Formula	Functional	Remark	Result
Fm-3m YH2(110) on Pnma Ni2Ge(100), fit 3	r2SCAN+rVV10	-	work of separation (WoS) 2.42 J/m²; shortest distance across the interface 1.57 Å; ΔΦ (YH2 relative to Ni2Ge) -3.00 eV
Cmcm Al2TiO5(010) on Fd-3m Ge(111), fit 2	r2SCAN+rVV10	-	work of separation (WoS) 1.20 J/m²; shortest distance across the interface 1.89 Å; interfacial dipole energy 0.742 eV
cubic CdSe(110) deposited on cubic BaSnO3(110), lattice match 4	r2SCAN+rVV10	-	work of separation (WoS) 0.533 J/m²; shortest distance across the interface 1.79 Å; interfacial dipole energy -0.188 eV
cubic Si(111) deposited on orthorhombic InVO4(010)	r2SCAN+rVV10	-	work of separation (WoS) 2.46 J/m²; shortest distance across the interface 1.69 Å; interfacial dipole energy -2.35 eV
tetragonal ZrGeO4(001) deposited on InSe(0001) (P63/mmc)	r2SCAN+rVV10	-	work of separation (WoS) 0.285 J/m²; shortest distance across the interface 3.20 Å; interfacial dipole energy 0.00992 eV
hexagonal V2AlC(0001) deposited on tetragonal ZrO2(001)	r2SCAN+rVV10	this method failed a lab check: work of separation	work of separation (WoS) 2.77 J/m²
cubic YNiBi(100) deposited on tetragonal SnO2(110), lattice match 2	r2SCAN+rVV10	-	work of separation (WoS) 1.97 J/m²; shortest distance across the interface 2.17 Å; interfacial dipole energy -2.01 eV
cubic Li(100) deposited on tetragonal Nb3B2(111)	r2SCAN+rVV10	-	work of separation (WoS) 2.33 J/m²; shortest distance across the interface 2.31 Å; ΔΦ (Li relative to Nb3B2) -1.79 eV
P63/mcm Ti5Si3(0001) on P-6m2 LiPd(0001)	r2SCAN+rVV10	-	work of separation (WoS) 3.86 J/m²; shortest distance across the interface 2.43 Å; ΔΦ (Ti5Si3 relative to LiPd) -2.43 eV
rhombohedral ZnTiO3(0001) deposited on rhombohedral KNdTe2(10-14)	r2SCAN+rVV10	-	work of separation (WoS) 1.03 J/m²; shortest distance across the interface 2.41 Å; interfacial dipole energy -0.157 eV
orthorhombic PtO2(010) deposited on monoclinic Ga2O3(100)	r2SCAN+rVV10	-	work of separation (WoS) 1.43 J/m²; shortest distance across the interface 1.89 Å; interfacial dipole energy 1.85 eV
tetragonal KrF2(101) deposited on cubic CaO(100)	r2SCAN+rVV10	-	work of separation (WoS) 0.796 J/m²; shortest distance across the interface 2.15 Å; interfacial dipole energy 3.31 eV